crystal	case	theory	remark	C_Q(¹⁷O) [MHz]	asymmetry parameter η of the electric field gradient tensor
amorphous InGaZnO4 of low density (4.75 g/cm³)	O atom (bonded to 1 In and 2 Ga at 1.83 to 2.19 Å), defect-free, quenched sample 8	r2SCAN meta-GGA	such values missed their lab check; a learned potential made the glass	5.28	0.41